Ag (Fm-3m), +3% shear strain between [110] and [001]; PBEsol; ρ(300 K): 1.6 micro-ohm cm [experiment: unstrained Ag (Fm-3m): resistivity = 1.59 μΩ cm (bulk)]
WC-type niobium(III) nitride (P-6m2, No. 187), P = 1.5 GPa; PBEsol (remark: doubtful); ρ(300 K): 29.7 micro-ohm cm [experiment: NbN (fcc, Fm-3m) at ambient pressure: resistivity = 78 μΩ cm]
AlB2-type yttrium diboride, -3.6% equibiaxial strain in (0001), other strain components zero; PBEsol; ρ(300 K): 12.4 micro-ohm cm [experiment: unstrained YB2 (P6/mmm): resistivity = 39 μΩ cm (298 K)]
L10 titanium monoaluminide, +3% equibiaxial strain in (001), other strain components zero; r²SCAN; ρ(300 K): 20.4 micro-ohm cm [experiment: unstrained TiAl (phase not stated): resistivity = 48.5 μΩ cm (fused sample)]
AuCu (P4/mmm, No. 123), with the lattice vectors of NiCu; PBEsol; ρ(300 K): 1.3 micro-ohm cm [experiment: unstrained AuCu (Fm-3m): resistivity = 14 μΩ cm (atomically disordered)]
CaGe (Cmcm, No. 63); PBEsol; ρ(300 K): 34.0 micro-ohm cm
TaVC2 (R3m, No. 160); PBEsol; ρ(300 K): 31.2 micro-ohm cm
W2BSi (P-6m2); PBEsol; ρ(300 K): 38.1 micro-ohm cm
AlB2-type lutetium diboride (P6/mmm, No. 191); r²SCAN; ρ(300 K): 10.2 micro-ohm cm
Cu2Al3 (P-3m1), +2% biaxial strain in the (0001) plane; PBEsol; ρ(300 K): 10.0 micro-ohm cm
D022 titanium trialuminide, P = 9 GPa; r²SCAN; ρ(300 K): 7.8 micro-ohm cm [experiment: TiAl3 (I4/mmm): resistivity = 20 μΩ cm (film, approximate value)]
TaReMoP3 (P-6, No. 174); PBEsol; ρ(300 K): 40.8 micro-ohm cm
fcc iridium, under uniaxial strain of +3.6% in the [001] direction; r²SCAN; ρ(300 K): 5.5 micro-ohm cm [experiment: unstrained Ir (ccp, Fm-3m): resistivity = 4.71 μΩ cm (273 K)]
NbW (P4/nmm, No. 129), superlattice, 4/4 stacking; PBEsol; ρ(300 K): 8.6 micro-ohm cm
B2 CoAl (Pm-3m), at 5 GPa; PBEsol; ρ(300 K): 3.5 micro-ohm cm [experiment: CoAl (Pm-3m) at ambient pressure: resistivity = 16.6 μΩ cm]
TiNbC2 (P4/nmm, No. 129), superlattice, 2/2 stacking; PBEsol; ρ(300 K): 19.8 micro-ohm cm